First-principles data

Calculations on In3GaSb2As2 (space group Amm2) with DFT (LDA) yield a formation energy from the elements of -0.09 eV atom⁻¹.

Calculations on a Mn2Pd6Ag(100) slab (space group C2/m) (8.2 Å thick film) with WC (remark: not the ground state; doubtful: it includes the strain energy of another functional's geometry) yield a γ_surf of 1.96 J m⁻².

With DFT-PBEsol, we obtain for an Y2PtSi(001) slab (space group P2_1/m) (21.9 Å thick film) a γ_surf of 1.34 J m⁻².

Calculations on a Hf3Ru2Pd(101) slab (space group P4/mmm) (12.1 Å thick film) with DFT-r2SCAN yield an average nearest-neighbor distance ⟨d_NN⟩ of 2.700 angstrom, a distance between the top and bottom atomic planes of the slab of 10.77 angstrom and a shortest nearest-neighbor distance of 2.564 angstrom.

Calculations on the neutral H interstitial in Mg2TaPd9 (space group P4/mmm) (supercell size: 24 atoms, reference: pure elements) with DFT-r2SCAN yield an E_f of -0.52 eV.

With HSE12s, we obtain for the (010) surface of Y5HfN6 (space group C2/m) (5.1 Å film) a density of states N(E) averaged over approximately E_F ± 0.2 eV of 0.205 states/eV per atom.

Calculations on an YScO4(010) slab (space group Cm) (5.3 Å thick film) with DFT-r2SCAN yield a valence band maximum below the vacuum level of 4.19 eV.

Calculations on a neutral Se-on-Ag antisite defect in AgSbSe3 (space group C2/m) (supercell of 30 atoms) with DFT (LDA) yield a density of states N(E) averaged over approximately E_F ± 0.4 eV of 0.419 states/eV per atom.

Calculations on a Rh2Sn3(11-20) slab (space group P6_3/mmc) (8.3 Å thick film) with HSE12s yield a density of states N(E) averaged over approximately E_F ± 0.2 eV of 0.445 states/eV per atom.

Calculations on a (001) film of IrRh2 (about 11 Å thick, with Ni for the outermost Ir) with DFT-HSE06 yield a density of states N(E) averaged over approximately E_F ± 0.2 eV of 0.929 states/eV per atom.

Calculations on a CaAg2GaS4(100) slab (space group I-42m) (16.9 Å thick film) with DFT-r2SCAN yield an average nearest-neighbor distance ⟨d_NN⟩ of 2.401 angstrom, a distance between the top and bottom atomic planes of the slab of 16.29 angstrom and a shortest nearest-neighbor distance of 2.253 angstrom.

With r2SCAN+rVV10, we obtain for O substituting for N (next to 3 Sc and 3 Ti) in Sc3Ti5N8 (space group R-3m) (12.5% O) a density of states N(E) averaged over approximately E_F ± 0.4 eV of 0.373 states/eV per atom.

With r2SCAN+D3(BJ), we obtain for Nb2Sn2Te5SSe2 (space group Cm) (remark: doubtful: the cell and its end members may not have kept one structure) an energy relative to the composition-weighted average of NbSnS3Se and NbSnTe3Se in their Pm forms of 10.61 meV per atom.

Calculations on a neutral O interstitial in BaCaGa (space group P4/nmm) (24-atom cell) with BEEF-vdW yield a density of states N(E) averaged over approximately E_F ± 0.4 eV of 1.181 states/eV per atom.

Calculations on a neutral Ca-site vacancy in CaZnSi2N4 (space group I-4) (supercell size: 40 atoms, reference: pure elements) with r2SCAN+D3(BJ)-ATM yield an E_f of 6.85 eV.

Calculations on an IrRh2In4(10-11) slab (space group R-3m) (11.5 Å thick film) with r2SCAN+SOC yield a computed VBM–CBM gap of 0.00 eV.

Calculations on Ga2Al2N3As (space group P1) with DFT-r2SCAN yield an a-axis length of 3.328 angstrom, a cell length b of 5.878 angstrom and a c of 11.41 angstrom.

Calculations on In3Al2As3Sb2 (space group Imm2) with DFT-HSE06 yield a computed VBM–CBM gap of 0.84 eV.

Calculations on a neutral Pd-on-Sc antisite in Mg2Sc3Pd3 (space group P63/mcm) (32-atom cell, from the pure elements) with DFT-r2SCAN yield an E_f of 0.44 eV.

With r2SCAN+SOC, we obtain for a Bi atom occupying a P lattice site in PdWP2 (space group P6_3/mmc) (sublattice concentration 1/16) (remark: doubtful: it includes the strain energy of another functional's geometry) a ΔE_sub of 2.61 eV.

With DFT-r2SCAN, we obtain for a Zr atom occupying a Sr lattice site in SrAg5 (space group F-43m) (sublattice concentration 1/4) a ΔE_sub of 1.45 eV.

With DFT-HSE06, we obtain for B substituting for C in AlNbCN (space group P3m1) (1 in 9) a density of states N(E) averaged over approximately E_F ± 0.4 eV of 0.221 states/eV per atom.

With PBE0, we obtain for Sr2HFCl2 (space group P-4m2) a computed width of the largest electronic gap close to E_F of 6.325 eV and a computed energy separation between the highest filled and lowest empty states of 6.325 eV.

With DFT-HSE06, we obtain for Si4CGe3 (space group Cm) a computed VBM–CBM gap of 0.00 eV.

With DFT-r2SCAN, we obtain for a neutral Al-site vacancy (site 2 of 2) in ScAl2Si (space group I-4m2) (supercell of 36 atoms) a density of states N(E) averaged over approximately E_F ± 0.4 eV of 0.398 states/eV per atom.

With DFT-r2SCAN, we obtain for Nb substituting for Ta in Ta2WMoP4 (space group P-6m2) (1 in 8) a density of states N(E) averaged over approximately E_F ± 0.4 eV of 0.411 states/eV per atom.

With r2SCAN+SOC, we obtain for the (110) surface of TlPS3 (space group Immm) (20.5 Å film) a valence band maximum below the vacuum level of 5.92 eV.

With DFT-HSE06, we obtain for CdAlSbSe (space group R3m) a computed lowest direct bandgap of 1.230 eV and a hole eff. mass (directional harmonic avg.) of 0.215 m_0.

With DFT-PBEsol, we obtain for the (110) surface of HfZn8 (space group I4/mmm) (11.7 Å film) a computed VBM–CBM gap of 0.00 eV.

With DFT-HSE06, we obtain for KNaCu2Te2 (space group P-3m1) a computed width of the largest electronic gap close to E_F of 1.603 eV and a computed energy separation between the highest filled and lowest empty states of 1.603 eV.

With DFT-PBEsol, we obtain for the (100) surface of Ni6GeTe2 (space group I4mm) (3.7 Å film) a WF of 4.63 eV.

With r2SCAN+D3(BJ)-ATM, we obtain for a Cd2Zn3Se5(11-20) slab (space group R3m) (4.1 Å thick film) an electron affinity (EA) of 3.46 eV.